Simulation summary

DFT (PBE) run on ordered Ba₀.₅Sr₀.₅ZrO₃ (space group P4/mmm), +0.75% biaxial strain in the (001) plane finished: average electron effective mass = 0.50 mₑ
rev-vdW-DF2 run on rock-salt PbSe (space group Fm-3m), +3% uniaxial strain along [110] finished: E_strain = 4.290 meV atom⁻¹, uniaxial normal stress (compression negative) = 1.588 GPa